Calculated properties

With PBEsol on HSE06 geometries, we obtain for the hafnium–vacancy complex (Hf_{In}–V_{In}) in cubic In₂O₃ (charge -1, spin 1/2, on the In site with 6 O at a mean 2.18 Å and the In site with 6 O at a mean 2.19 Å, about C1 symmetry, nucleus: In with 6 O at 2.14 to 2.20 Å, 4.5 Å from the atom with the most spin) (remark: this charge is never the stable one; the isotropic part lacks core polarization) an isotropic ¹¹⁵In hyperfine coupling a of -38.7 MHz and an axial ¹¹⁵In hyperfine coupling b (A∥ = a + 2b) of 1.83 MHz.